amorphous InGaZnO4 of low density (4.75 g/cm³), O atom (bonded to 1 In and 2 Ga; 2.92 Å from the defect) at an O vacancy (charge 0; the missing O was bonded to 3 In; nearest metals In at 1.8 Å, In at 1.9 Å, In at 2.3 Å, Ga at 3.2 Å and Zn at 3.6 Å) | HSE06 on r²SCAN geometries (remark: such values missed their lab check; a learned potential made the glass) | C_Q (e²qQ/h) of ¹⁷O 6.27 MHz